First-principles data

NiRhSn4 (space group P4/mmm), 119Sn Mössbauer spectrum by r²SCAN → isomer shift against CaSnO3 or SnO2 (Sn) 1.86 mm/s, quadrupole splitting (Sn) 0.25 mm/s, field gradient Vzz (Sn) 2.61 ×10²¹ V/m², field gradient's asymmetry (Sn) 1
KHgF$_6$ (space group P$\bar{1}$) by HSE06 → sizes of the largest moments within atomic spheres (F) 0.32 μB, sizes of the largest moments within atomic spheres (Hg) 0.21 μB
Co$_2$PdZn$_8$ (space group Immm) by r²SCAN → mean Bader charge (Co) -0.21 e, mean Bader charge (Pd) -0.71 e, mean Bader charge (Zn) 0.14 e
C$_{10}$H$_{13}$O$_{11}$Pr (space group P$\bar{1}$) by r2SCAN+rVV10 → bulk modulus 28 GPa
Cr$_2$Rh$_9$Ir (space group P4/mmm) by r²SCAN → magnetic moment 0.00 μB/atom
Cs4BaF6 (space group R-3c) by r2SCAN + SOC → r2SCAN gap with the coupling 6.30 eV
Ti$_5$RhPd$_4$ (space group P4/mmm) by r²SCAN → nearest neighbours (Ti–Rh) 2.68 Å, nearest neighbours (Ti–Pd) 2.77 Å
La(SH)$_2$Br (space group P2$_1$/m) by HSE06 → calculated least direct gap 3.68 eV, calculated band gap with spin-orbit coupling 3.66 eV
Sr4Fe3IrO12 (space group P4/m) by r2SCAN+U → elastic constant (C11) 277 GPa, elastic constant (C12) 86.8 GPa, elastic constant (C13) 114 GPa, elastic constant (C33) 263 GPa, elastic constant (C44) 81.4 GPa, elastic constant (C66) 86.6 GPa
pentavanadium octasulfide (space group P$\bar{1}$) by r²SCAN → shear modulus 47.8 GPa, Young's modulus 115 GPa, Poisson ratio 0.20, density 3.75 g/cm³, hydrostatic bulk modulus 64.1 GPa, universal anisotropy index 0.12 [experiment: V5S8 (C2/m): density 3.9 g/cm³ (single crystal, F2/m setting, measured density)]
Ni$_2$ZrTe$_3$ (space group P2$_1$/m) by r2SCAN+rVV10 → log moment slope with log volume 4.46, hydrostatic bulk modulus 28.2 GPa
Ho$_2$Ni$_2$In (space group Cmmm) by r²SCAN → elastic constant (C11) 119 GPa, elastic constant (C12) 72.9 GPa, elastic constant (C13) 76.6 GPa, elastic constant (C22) 143 GPa, elastic constant (C23) 54.3 GPa, elastic constant (C33) 118 GPa